Compound & Space group & System & Functional & Remark & Result \\
\hline
hydroxylated m-HfO2(-111) slab with 2.3 singly coordinated and 2.3 bridge-bonded OH groups per nm² of surface & - & surface O atom (bonded to Hf, and to Hf of the adsorbate; level with the adsorbate-free surface's top heavy atom) beside the adsorbed product of the step O-H* + O-HfBr3* → (O)2HfBr2* + HBr (earlier: HfBr4 binds at O-H and loses Br as HBr), areal coverage of 0.76 per square nanometer & r2SCAN ΔSCF on r2SCAN+rVV10 geometries & its lab check passed, but had no case like this; the product may have lower forms & O 1s core-level binding energy (CLBE, from the surface's pre-adsorption vacuum level, aligned to one measured peak) 534.62 eV; EB(O 1s) − EB(substrate O 1s) -0.58 eV; initial-state part of BE(O 1s) − BE(substrate O 1s) -0.63 eV; final-state (screening) contribution to the O 1s binding energy shift from the substrate line 0.05 eV \\
polar orthorhombic (Pca21) ZrO2 with La on 3.12% of the cation sites and Ta on 3.12% of the cation sites & - & stress-free, one quasi-random Zr30LaTaO64 cell & LDA & not checked against measurements & unit-cell parameter a 5.223 Å; lattice constant b 5.033 Å; unit-cell dimension along the c axis 5.047 Å \\
SiH3SiH2(ads) on the mixed Si–Ti termination of C54-TiSi2(131) (unit cell edges a < b < c) & - & - & r2SCAN+rVV10//rev-vdW-DF2 & the same calculation in rev-vdW-DF2 missed its lab check; an adsorbate has partly split & E_f (vs. SiH4(g), H2(g)) -2.08 eV \\
SrTiO3 (perovskite, 4 f.u. cell, 1 La in place of Sr, 1 Al in place of Ti) & - & lowest-energy configuration found, (001) film under +3% biaxial strain, space group P1, pseudocubic axes with a ≤ b & GGA-PBEsol & the same calculation in PBEsol on the r2SCAN+rVV10 structure missed its lab check; for one orientation of the dopants & optical relative permittivity parallel to a 5.44; ε∞ (E ∥ b) 5.43; optical-frequency dielectric constant for E ∥ c 5.61 \\
a bilayer of MoSSe (S-Mo-Se from the bottom) in AbA BcB stacking & - & sites lettered from the bottom, anions in capitals & rev-vdW-DF2 & not checked against measurements & ΔV (top vacuum − bottom vacuum) 1315.8 mV; frequency of the shearing vibration between rigid layers 21.1 cm^-1; layer-breathing mode (LBM) frequency for rigid layers 33.2 cm^-1 \\
gaseous TiCl3(OCH2CF3) & - & - & PBE0-D3(BJ) & - & dipole moment 2.61 D; energy of the highest occupied molecular orbital -9.31 eV; calculated H-L gap 6.11 eV; zero-point correction 136.6 kJ mol⁻¹; molar entropy under standard conditions of pressure, 298 K 484 J/(mol K); calculated harmonic wavenumber of the strongest IR absorption band 1230 cm^-1 \\
pristine (111) facet of Cu & - & ordered monolayer of the carboxylic acid C12H24O2 (R-COOH → RCOO* + ½ H2, R = undecyl), molecular coverage 5.21 nm⁻², 2 per periodic cell & optB88-vdW on rev-vdW-DF2 geometries & this kind of calculation missed its lab check; such changes were mostly too negative; noisy by about 0.05 eV & work function change upon coating -0.96 eV \\
ZnInGaO4 & R3m & P interstitial & r²SCAN & this charge state isn't settled & minimum P–O interatomic distance in charge state +5 1.52 Å; minimum P–O interatomic distance in charge state +3 1.64 Å \\
gas-phase reaction [V(SMe)4]2 → 2 V(SMe)4 & - & - & a collision-limit estimate on PBE0-D3(BJ) & not checked against measurements; a ground state's spin is unsure & log₁₀ of the upper-bound high-pressure-limit rate coefficient in s⁻¹ at 200 °C 7.0; log₁₀ of the upper-bound high-pressure-limit rate coefficient in s⁻¹ at 300 °C 9.2; log₁₀ of the upper-bound high-pressure-limit rate coefficient in s⁻¹ at 400 °C 10.6 \\
a-SiO2 (4.1 OH/nm²) & - & band of the umbrella of CH3 bonded to N (mixed with the antisymmetric deformation of CH3 bonded to N; 4 modes per cell) at the reacting site before the step O-H* + O-Hf(NEtMe)3* → (O)2Hf(NEtMe)2* + HNEtMe (earlier: Hf(NEtMe)4 binds at O-H and loses NEtMe as HNEtMe), 1.5 nm² per periodic cell & GGA-PBEsol & not checked against measurements; one small patch, and a learned potential made the glass & infrared band strength per cell for out-of-plane polarisation 8.0 km/mol \\
NiAl & Pm-3m & Ti-C pair (Ti on Al's site and C off-centre on a vacant Ni site), CsCl type structure, 108-site supercell, 4.54 Å apart, on lattice sites 4.75 Å apart, sharing no host neighbours, C beside 1 Ni and 4 Al & r²SCAN & - & change in total relaxation volume on association of the two defects 0.1 Å3; greatest distance moved by a host atom 0.22 Å; partial charge on titanium from Bader analysis 1.38 e; shortest titanium-nickel distance 2.46 Å; offset Δr(Ti) from the lattice site 0.01 Å; partial charge on carbon from Bader analysis -2.42 e \\
CF2CCHCCF adsorbate on the aluminum-terminated (001) face of θ-CuAl2 & - & - & rev-vdW-DF2 & this method missed its lab check & E_ads (negative if bound) -4.50 eV; energy of formation from HF(g), CH4(g) and H2(g) 8.16 eV \\
the reaction TiH* → Ti* + H* on N/Ti-terminated TiN(100) & - & - & RPBE//rev-vdW-DF2 & - & activation energy from the adsorbed reactant 1.11 eV \\
2×1 reconstruction of the clean Ge(001) surface & - & reaction Si2H6(g) → SiH3* + SiH3* (dissociative adsorption; the two halves go to the two atoms of one dimer) at whichever two nearby dimer atoms give the lowest path (bare Ge and bare Ge), in-plane supercell area 2.56 nm² & RPBE//r2SCAN+rVV10 & r2SCAN+rVV10 missed its lab check on barriers; a lower path may exist & surface reaction barrier from the adsorbed reactant, E_act 0.72 eV; ETS − E(separated reactants) 1.11 eV; energy barrier of the reverse step 2.15 eV; overall energy barrier (largest rise from any state to a later one) 1.11 eV \\
Hf(NH2)Cl3(ads) → HfCl3(ads) + NH2(ads) on mixed-terminated (Hf/N) HfN(100) & - & - & RPBE//rev-vdW-DF2 & this method puts whole depositions too far uphill; the program warned about an electronic state & energy of reaction with all species adsorbed separately 1.31 eV \\
aqueous reaction Si(NH2)3-N(SiH3)2 + HF + H3PO4 (Si–N cleavage, silicon nitride cluster model) & - & 3 extra explicit H2O, [preassociated etchant] = 1 M, associative mechanism & LC-ωPBE-D3(BJ)/SMD//B3LYP-D4 & this method missed its lab check; probably overstates the barrier, as another protonated group would leave first; ωB97M-V's Si-N barriers are far below those from measured etch rates & Gibbs energy of activation at 25 °C taken as the largest increase from the reactants or any preceding minimum on or off the reaction path 131.6 kJ mol⁻¹; common logarithm of the transition-state theory (TST) rate per bond per second with 1 molar pre-associated etchant at 25 °C -10.3 \\
bare Mo(110) & - & thiophene adsorbed, 1.12 nm² cell, gas at 10 Pa & transition-state theory on r2SCAN+rVV10 & - & log10 of the equilibrium fractional coverage by the intact molecule at 250 °C, ignoring reactions 0.0 \\
PbZrO3 with the ilmenite structure & - & relaxed to zero stress, R-3 symmetry & r2SCAN+rVV10 & not checked against measurements; the ilmenite-type cell's phonons weren't tested & average bond length at the Pb sites 2.305 Å; Pb effective coordination number 3; average bond length at the Zr sites 2.102 Å; Zr effective coordination number 6 \\
reaction Si2H6* + Br* → SiH3SiH2* + HBr* on Si-terminated ZrSi2(021) (axes c < a < b) & - & - & harmonic transition-state theory on RPBE//rev-vdW-DF2 & probably too high; only an estimate, as no saddle converged & log10 of the backward rate constant in site⁻¹ s⁻¹ at 300 °C and unit coverages 12.5 \\
Ru(0001), with a quarter layer of O in hcp hollows (2×2) & - & O atom (bonded to H and C, and to Ru of the surface; donating an H bond to O) of intact adsorbed EtOH, coverage 0.99 per nm² & RPBE ΔSCF on r2SCAN+rVV10 geometries & not checked against measurements & core-level O 1s binding-energy shift (relative to O bonded to H and C in gaseous EtOH, after adding the adsorbate-free surface's work function) -0.64 eV \\
aniline adsorbed on hydroxylated wurtzite ZnO(10-10), with 3.0 terminal OH, 3.0 bridging OH and 3.0 H2O per nm² & - & associative (non-dissociative) adsorption at 0.75 nm⁻² & ωB97M-V//r2SCAN+rVV10 & not checked against measurements & adsorption energy E_ads (negative = exothermic) -0.79 eV \\
amorphous Al2O3 surface with an OH density of 7.2 nm⁻² & - & reaction O-H* + Mo(NtBu)2(NMe2)2 → O-Mo(NtBu)2(NMe2)* + HNMe2 (Mo(NtBu)2(NMe2)2 = bis(tert-butylimido)bis(dimethylamido)molybdenum) at a full inhibitor layer of ethanol (bound by EtOH + OH* → C2H5O* + H2O; 5.4 per nm²), less one molecule per cell,, at a gas pressure of 10 Pa, in a 1.11 nm² simulation cell & transition-state theory on HSE06-D3(BJ)//r2SCAN+rVV10 & not checked against measurements; crowded by its periodic images; from a constrained structure, not a true saddle; one patch of a glass that a learned potential made; the slab has a lower form; the top may be a constrained point on the way into the layer; with estimated vibrations & log10 of the rate constant from the adsorbed state in s⁻¹ at 250 °C -15.1 \\
nitrogen dangling bond with two N–Si back bonds near the interface between SiO2 and Si3N4 & - & 6.0 Å into the a-Si3N4 from interface 2 & HSE & one site in one model & net magnetic moment (spin only) in charge state -1 0.00 μB; N–Si bond length, the shortest bond of the N atom, in charge state -1 1.629 Å; intrinsic atomic orbital charge, N atom, q = -1 -1.17 e \\
hydroxylated m-ZrO2(-111) (4.5 bridging OH/nm²) after adsorption of 3.0 HF/nm² & - & 1.33 nm² slab cell & r2SCAN+rVV10 & a rebuilt layer, which a real surface needn't reach & mean Bader charge per added fluorine atom bonded to 1 Zr -0.77 e; average F-Zr distance for added F with 1 bonded Zr neighbors 2.041 Å \\
OH/4H-SiC(0001) (1 OH per surface Si site) & - & etch step (*C)3Si(OH) + HF(g) + HF(g) → (*C)2SiF(OH) + *CH + HF(g) (HF breaking the Si-C back bond, with a second HF as the proton's relay), A_cell = 0.98 nm² & HSE06-D3(BJ)//r2SCAN+rVV10 & r2SCAN+rVV10 missed its lab check on barriers; on the hexagonally stacked one of this polytype's two terraces & E(TS) − E(adsorbed reactants) 3.52 eV; energy of the transition state with respect to the infinitely separated reactants 2.56 eV; reverse activation barrier with respect to the adsorbed final state 1.31 eV \\
amorphous In-Zn oxide (In:Zn = 1:2) & - & O atom (bonded to 2 In and 1 Zn; to 2 In and 2 Zn without the defect; 1.55 Å from the defect) at interstitial H (charge -1; as a hydroxyl; nearest metals Zn at 2.3 Å, Zn at 2.4 Å, Zn at 2.5 Å, In at 2.8 Å and Zn at 3.0 Å) & r²SCAN & such values missed their lab check; a learned potential made the glass; metals trap two of the electrons, and in HSE06 such forms are almost never as stable as charge +1 & C_Q (e²qQ/h) of ¹⁷O -3.86 MHz; quadrupole asymmetry parameter η 0.62 \\
gaseous CoCl(CO)2 & - & name: dicarbonylchlorocobalt & ωB97M-V//ωB97X-D3(BJ) & not checked against measurements; spin-contaminated & vertical electron affinity 1.23 eV; vertical electron detachment energy of the anion 1.91 eV \\
the aqueous cleavage of the Si-Ge bond of Si(GeH3)2F-GeH3 (a cluster model of SiGe) by HF & - & 3 further explicit waters, etchant at 1 mol/L, associative path & r2SCAN-D4/SMD//B3LYP-D4 & this method missed its lab check; ωB97M-V's barriers for Ge and SiGe are far above those from measured etch rates & effective activation Gibbs energy at 25 °C (maximum rise above the lowest preceding minimum, reactants included) 76.8 kJ mol⁻¹; log10 of the pseudo-first-order Eyring rate constant per bond in s⁻¹ at 25 °C and 1 mol/L etchant -0.7 \\
4H-SiC slab with SiO2-covered polar surfaces & - & C atom (bonded to 4 Si at 1.85 to 1.90 Å; 3.4 Å from the defect's centre; 0.7 Å into the 4H-SiC from the interface at the C face (000-1) of 4H-SiC) at interstitial H (charge -1; 1.7 Å into the amorphous SiO2 from the interface at the C face (000-1) of 4H-SiC) in a stack & PBEsol ΔSCF on HSE06 geometries & atoms' shifts narrowly missed their lab check; one small model of the interface; atoms move off their sites & C 1s core-level shift relative to the same atom in the defect-free structure -0.72 eV; initial-state term of ΔEB(C 1s) relative to the same atom in the defect-free model -0.75 eV; final-state relaxation contribution to the C 1s BE shift vs. the same atom with no defect 0.03 eV \\
second intermediate in the aqueous cleavage of the Si-C bond of SiF3-CH3 (a cluster model of a low-k organosilicate) by HF & - & 6 further explicit waters, etchant at 1 mol/L, associative path; at this point: adduct & ωB97M-V/SMD//B3LYP-D4 & - & WBI(Si–C_leaving) 0.74; IAO charge on the central Si atom 1.89 e; IAO charge on the leaving C -0.93 e; Wiberg bond order (WBO) of the new silicon–oxygen bond 0.32 \\
amorphous oxide with a metal composition of In:Ga:Zn = 3:1:2 & - & In atom (bonded to 5 O; 3.33 Å from the defect) at an O vacancy (charge +2; the missing O was bonded to 1 In, 1 Ga and 2 Zn; nearest metals Zn at 2.0 Å, Zn at 2.3 Å, In at 2.6 Å, Ga at 2.6 Å and In at 3.3 Å) & r²SCAN & not checked against measurements; a learned potential made the glass; without the cell's charged background, about 0.2 eV higher per unit of positive charge; with the core hole its sign may differ & ΔEB(In 1s, initial state) with respect to the pristine-film In average 0.10 eV; initial-state ΔBE(In 1s) vs. the same atom without the defect 0.08 eV \\
Sr3Ti2O7:La,Sc (RP structure, 2 La_Sr and 2 Sc_Ti per 2 f.u.) & - & lowest arrangement found, stress-free, space group P-1, the ideal Ruddlesden-Popper cell's axes a ≤ b & GGA-PBEsol & the same calculation in r2SCAN+rVV10 missed its lab check & frequency of the a-polarised soft phonon 121 cm^-1; soft-mode frequency (E ∥ b) 121 cm^-1; soft-mode frequency along the c axis 141 cm^-1; soft-mode fraction of the ionic dielectric tensor component ε_ion,aa 0.33; ratio of the soft-mode dielectric strength to the ionic permittivity along b 0.23; ratio of the soft-mode dielectric strength to the ionic permittivity along c 0.13 \\